Formula	Space group	Case	observed	Functional	Remark	Highest-frequency Γ mode without LO–TO splitting [cm-1]
Zn₂Au₂Pd	R-3m, No. 166	-	-	GGA-PBEsol	without LO-TO splitting	186
paramontroseite VO₂	Pnma, No. 62	-	VO2 (low-temperature phase, P21/c): highest zone-centre phonon 710 cm⁻¹ (infrared-active, E perpendicular to a_m, infrared spectroscopy)	r²SCAN	without LO-TO splitting	611
Mg₆SSe₂Te₃	Pm, No. 6	-1.2% isotropic strain within the (100) plane	-	GGA-PBEsol	without LO-TO splitting	333
Mn₂As	P4/nmm, No. 129	+3% uniaxial deformation along [100], cell otherwise fixed	-	GGA-PBEsol	without LO-TO splitting	318
CaSrN₄	C2, No. 5	uniaxial strain ε = +2% along [010]	-	HSE	without LO-TO splitting	1662
NaBiTi2O6	Imm2	-	-	MACE-MPA-0 (machine-learned potential)	without LO-TO splitting	790
HfMnAu4	P4/mmm	at 4 GPa	-	r²SCAN	without LO-TO splitting	186
Ti₄C₅	I4/m, No. 87	keeping the Ti₄N₅ lattice	-	GGA-PBEsol	without LO-TO splitting	687